3C-SiC [F-43m], interstitial Cr, charge +1, 5 unpaired electrons
functional: HSE06 (partly with r2SCAN force constants) + T-matrix
remark: not checked against measurements; the defect's scattering is probably a little low; a charged defect's resonance can depend on the cell's size; leaves out scattering by the defect's spin or reorientation
first (lowest) phonon-scattering resonance frequency, from phase shifts, whether sharp or broad: 6.9 THz